Computed values

Q: What does DFT-r2SCAN give for hexagonal SnGaSr [P6₃/mmc]?
A: The free-carrier plasma energy without interband screening is 1.92 eV, the lowest principal unscreened plasma frequency is 1.62 eV, the lowest plasmon energy is 12.11 eV, the fraction of incident sunlight absorbed by an opaque specimen is 47 %, the luminous transmittance T_lum for a 10 nm thin film is 17 % and the hyperbolic spectral bandwidth Δ(ħω) is 0.00 eV.

Task: estimate the DFT-r2SCAN result for rock-salt YSe [Fm3̄m].
Answer: free-carrier plasma energy without interband screening 6.46 eV, lowest plasmon energy 2.79 eV, width of the transparency window above the plasmon 0.00 eV, plasmonic FOM (−Re ε/Im ε) at 633 nm 2.8, fraction of incident sunlight absorbed by an opaque specimen 28 % and luminous transmittance T_lum for a 10 nm thin film 79 %

Q: What does r2SCAN+rVV10 give for rhombohedral Y₈NTe₃S₃ [R3̄m]?
A: The free-carrier plasma energy without interband screening is 2.21 eV, the lowest principal unscreened plasma frequency is 1.05 eV, the lowest plasmon energy is 16.21 eV, the fraction of incident sunlight absorbed by an opaque specimen is 52 %, the luminous transmittance T_lum for a 10 nm thin film is 44 % and the hyperbolic spectral bandwidth Δ(ħω) is 0.00 eV.

Task: estimate the DFT-r2SCAN result for hexagonal ScY₃ [P6₃/mmc].
Answer: free-carrier plasma energy without interband screening 2.65 eV, lowest principal unscreened plasma frequency 2.23 eV, lowest plasmon energy 6.92 eV, plasmonic FOM (−Re ε/Im ε) at 633 nm 0.00, fraction of incident sunlight absorbed by an opaque specimen 45 % and luminous transmittance T_lum for a 10 nm thin film 26 %

Task: estimate the DFT-r2SCAN result for tetragonal InZn₃Pd₄La₂ [P4̄m2].
Answer: free-carrier plasma energy without interband screening 4.26 eV, lowest principal unscreened plasma frequency 3.70 eV, lowest plasmon energy 11.13 eV, plasmonic FOM (−Re ε/Im ε) at 633 nm 0.61, fraction of incident sunlight absorbed by an opaque specimen 34 % and luminous transmittance T_lum for a 10 nm thin film 35 %

Q: What does DFT-r2SCAN give for tetragonal Pd₂SrSi₂ [I4/mmm]?
A: The free-carrier plasma energy without interband screening is 5.40 eV, the lowest principal unscreened plasma frequency is 5.30 eV, the lowest plasmon energy is 14.33 eV, the plasmonic FOM (−Re ε/Im ε) at 633 nm is 1.0, the fraction of incident sunlight absorbed by an opaque specimen is 36 % and the luminous transmittance T_lum for a 10 nm thin film is 51 %.

Q: What does DFT-r2SCAN give for perovskite-type Rh₃HoB?
A: The free-carrier plasma energy without interband screening is 3.67 eV, the lowest plasmon energy is 13.64 eV, the fraction of incident sunlight absorbed by an opaque specimen is 48 %, the luminous transmittance T_lum for a 10 nm thin film is 16 % and the mean interband ε″ (800–2500 nm) is 14.

Task: estimate the DFT-r2SCAN result for orthorhombic InPd₂Ba [Pmmn].
Answer: free-carrier plasma energy without interband screening 4.28 eV, lowest principal unscreened plasma frequency 2.14 eV, lowest plasmon energy 20.40 eV, plasmonic FOM (−Re ε/Im ε) at 633 nm 0.57, fraction of incident sunlight absorbed by an opaque specimen 41 % and luminous transmittance T_lum for a 10 nm thin film 43 %

Q: What does DFT-r2SCAN give for tetragonal HfMgSc [P4/nmm]?
A: The free-carrier plasma energy without interband screening is 3.21 eV, the lowest principal unscreened plasma frequency is 1.81 eV, the lowest plasmon energy is 14.09 eV, the plasmonic FOM (−Re ε/Im ε) at 633 nm is 0.43, the fraction of incident sunlight absorbed by an opaque specimen is 36 % and the luminous transmittance T_lum for a 10 nm thin film is 26 %.

Q: What does r2SCAN+rVV10 give for orthorhombic Hf₃CBi₂ [Immm]?
A: The free-carrier plasma energy without interband screening is 4.17 eV, the lowest principal unscreened plasma frequency is 2.19 eV, the lowest plasmon energy is 16.51 eV, the fraction of incident sunlight absorbed by an opaque specimen is 49 %, the luminous transmittance T_lum for a 10 nm thin film is 26 % and the hyperbolic spectral bandwidth Δ(ħω) is 0.00 eV.

Q: What does DFT-r2SCAN give for BaIr2GaGe [P4/nmm]?
A: The free-carrier plasma energy without interband screening is 3.72 eV, the lowest principal unscreened plasma frequency is 3.44 eV, the lowest plasmon energy is 12.65 eV, the fraction of incident sunlight absorbed by an opaque specimen is 45 %, the luminous transmittance T_lum for a 10 nm thin film is 27 % and the hyperbolic spectral bandwidth Δ(ħω) is 0.00 eV.

Q: What does DFT-r2SCAN give for monoclinic Al₃AgLa₃ [C2/m]?
A: The free-carrier plasma energy without interband screening is 2.31 eV, the lowest principal unscreened plasma frequency is 2.09 eV, the lowest plasmon energy is 11.92 eV, the plasmonic FOM (−Re ε/Im ε) at 633 nm is 0.15, the fraction of incident sunlight absorbed by an opaque specimen is 39 % and the luminous transmittance T_lum for a 10 nm thin film is 21 %.